Simulation summary

Q: What does r2SCAN give for a neutral Te antisite on the Sb site (site 2 of 2) in a sheet of GST-124 (28 atoms/cell) (remark: doubtful)?
A: The work function φ is 5.21 eV.

Q: What does LDA give for a (010)-oriented CaSn surface [Cmcm] (5.6 Å slab)?
A: The work function φ is 2.73 eV.

Q: What does PBE give for the (101) surface of BaNi2P2 [I4/mmm] (3.8 Å film)?
A: The work function φ is 4.35 eV.

Q: What does PBE give for a (001)-oriented B20 ruthenium monosilicide surface (4.7 Å slab)?
A: The work function φ is 4.50 eV.